r2SCAN+rVV10 run on Sb4AsTe4 (space group P-3m1), (01-13) surface plane finished: surface energy γ = 0.3 J/m^2
r2SCAN+rVV10 run on Cs5AgSi3Te9 (space group P2_13) finished: net spin moment = 0.0 μB per atom
Boltzmann equation in PET-MAD, on a structure that the potential relaxed and DFT didn't run on NaTlGa2Te3 (space group Cmcm), temperature: 300 finished: fractional contribution of the wave-like channel to κph at T = 300 K from the BTE using a machine-learning potential (MLP) = 21.79 %, fraction of the scattering of heat-carrying phonons arising from four-phonon (4ph) processes at 300 K in a Boltzmann transport calculation with a machine learning interatomic potential (MLIP) = 11.5 %, κ-weighted median phonon MFP (MLIP, BTE, 300 K) = 14.3 nm, MLIP lattice thermal conductivity in the a direction at 300 K from the phonon BTE = 0.55 W/mK, lattice thermal conductivity κb at 300 K from BTE calculations with an ML potential = 0.54 W/mK, c-axis lattice thermal conductivity at 300 K from the Boltzmann transport equation with a machine-learned potential = 0.47 W/mK
HSE06 run on HgPt2Se2S2 (space group P2/m), carriers: electrons finished: minimum vertical separation between the two lowest conduction bands near the CBM (HSE06, up to 5 eV) = 0.46 eV, limited electron density-of-states effective mass (HSE06) = 0.75 m₀
HSE06 run on (OF2)(SF6) (space group P-1) finished: calculated electronic band gap = 6.4 eV
r2SCAN run on Hf3ZrN4 (space group P63/mmc), (10-12) surface finished: electron work function = 2.7 eV
HSE06 run on CsInSb4 (space group Pnma) finished: calculated electronic band gap = 0.8 eV
Boltzmann equation in the hybrid HSE06 run on Ba2TaVO6 (space group I4/mmm), temperature: 300, grain: 50 finished: average phonon linewidth-to-frequency ratio at 300 K from the Boltzmann transport equation with HSE06 = 1.81 %, fractional contribution of the wave-like channel to κph at T = 300 K (BTE, HSE06 force constants) = 5.11 %
r2SCAN run on Sc15Ru20In4Ga (space group I4/m) finished: formation enthalpy = -0.5 eV atom⁻¹
an independent-particle absorption spectrum (r2SCAN+rVV10, shifted to HSE06's gap) run on Na2Cu2SeS (space group Pmmn) finished: calculated absorption onset offset E_onset − Eg = 0.01 eV, Δn at 589 nm = 0.529, n at 589 nm = 2.61
PBEsol run on BaAl2Si2 (space group I4/mmm) finished: net spin moment = 0.0 μB per atom
r2SCAN+rVV10 run on LiWAs (space group F-43m) finished: formation enthalpy = 0.3 eV atom⁻¹
r2SCAN run on Ti4ReOs3 (space group Im-3m) finished: r2SCAN electron-phonon resistivity at 300 K in the lowest-resistivity direction = 6.67 μΩ·cm, resistivity anisotropy ρ_max/ρ_min (r2SCAN) = 1.00, ρph(77 K) from Ziman's resistivity formula = 0.81 μΩ·cm, phonon-limited temperature coefficient of resistivity α (r2SCAN, 300 K) = 0.382 % per K, τ_Drude (300 K, r2SCAN) = 28.0 fs, intraband plasma energy at the r2SCAN level = 5.12 eV
r2SCAN+rVV10 run on Ba2AuP (space group I4_1/amd), (1 0 2) surface plane (remark: perhaps lowered by a distortion) finished: surface energy γ = 0.6 J/m^2
HSEsol run on SiC (space group Pbam) finished: net spin moment = 0.0 μB per atom
phonons alone in PBEsol, at 300 K run on NaCaNi2H6 (space group Fm-3m) finished: electron mean free path λ (300 K) = 73.9 nm